Calculated properties

According to DFT-PBEsol, alpha-nickel sulphide has a bulk modulus K of 160 GPa. When NiS (P63/mmc) is measured, the bulk modulus is 156 GPa (NiAs type, diamond-anvil powder XRD). At the DFT-PBEsol level, hcp scandium (space group No. 194) (pressure: 4 GPa) shows a bulk modulus K of 70 GPa. Experimentally, Sc (hexagonal, P63/mmc) at ambient pressure has a bulk modulus of 56.6 GPa. At the DFT-PBEsol level, frankdicksonite (barium difluoride) shows a bulk modulus K of 63 GPa. When it is measured, the bulk modulus is 57.6 GPa. At the PET-OMAD-S (machine-learned potential) level, rock-salt barium monosulfide (space group No. 225) (pressure: 1.5 GPa) shows a bulk modulus K of 49 GPa. As measured, BaS (Fm-3m) at ambient pressure has a bulk modulus of 55.1 GPa (diamond-anvil powder XRD). At the PET-MAD-S 1.6 (machine-learned potential) level, AlP2Sc (space group No. 156) shows a bulk modulus K of 72 GPa. At the DFT (r2SCAN) level, SrSi2 (space group P-3m1) shows a bulk modulus K of 60 GPa. As measured, SrSi2 (SrSi2 type, P4332) has a bulk modulus of 50.3 GPa. At the DFT (LDA) level, β′-CuZn shows a bulk modulus K of 152 GPa. Experiment gives it a bulk modulus of 116.2 GPa (298 K, adiabatic). According to DFT-PBEsol, sodium iodide (NaI) (space group No. 225) has a bulk modulus K of 17 GPa. When it is measured, the bulk modulus is 15.1 GPa (rocksalt, 293 K).